Calculated properties

According to HISS, a (110) film of Ir2ZnAl (about 13 Å thick, with Sc for the outermost Ir) has a work function Φ of 2.84 eV.
At the DFT-r2SCAN level, CsRu2As2(101) surface (#139) (11.6 Å thick film) shows a work function Φ of 3.91 eV.
At the DFT-HSE06 level, the (100) surface of BaZn2Bi2 (I4/mmm) (5.0 Å film) shows a work function Φ of 3.93 eV.
At the DFT-PBEsol level, Fe2Co4CGe2(101) surface (#139) (16.5 Å thick film) shows a work function Φ of 5.01 eV.